DFT results

Calculations on Au impurity in hafnium nitride (Fm$\bar{3}$m, #225) (rich limits set by the pure elements or spontaneous vacancies, ignoring other compounds) with RPBE on r2SCAN geometries (remark: the same calculation in r2SCAN missed its lab check) yield a Hf-rich equilibrium activation enthalpy of diffusion via V_Hf, with its most stable site as the zero of energy of 4.33 eV, a Hf-rich equilibrium activation enthalpy of diffusion via V_N, with its most stable site as the zero of energy of 3.09 eV, a N-rich equilibrium activation enthalpy of diffusion via V_Hf, with its most stable site as the zero of energy of 2.92 eV and a N-rich equilibrium activation enthalpy of diffusion via V_N, with its most stable site as the zero of energy of 4.74 eV.